Computed values

formula, case, functional, remark, theoretical centroid of the second-lowest majority-spin Mn-d-derived gap state relative to E_VBM [eV], theoretical bottom of the second-lowest majority-spin Mn d level in the gap (above the valence band edge) [eV], theoretical top of the second-lowest majority-spin Mn d level in the gap (above the valence band edge) [eV], occupation of the second-lowest majority-spin Mn d level in the band gap [%], share on Mn of the second-lowest majority-spin Mn d level in the gap [%]
"cubic SiC (3C, F-43m) with 3.12% of the silicon atoms replaced by manganese (1.5×10²¹ cm⁻³)", "periodically repeated neutral dopants, lattice constants fixed at the undoped r2SCAN values, no SOC", LAK on r2SCAN geometries, not checked against measurements, 1.67, 1.62, 1.73, 3.0, 46
β-Ga2O3 (C2/m) with Mn on 8.33% of the Ga sites (3.2×10²¹ cm⁻³), "periodic array of neutral dopants, site beside 6 O, at the undoped r2SCAN lattice, site symmetry m, no spin-orbit coupling", HSE06 on r2SCAN geometries, "not checked against measurements; another form is close in energy, and other methods may prefer it", 4.04, 3.85, 4.13, 0.0, 67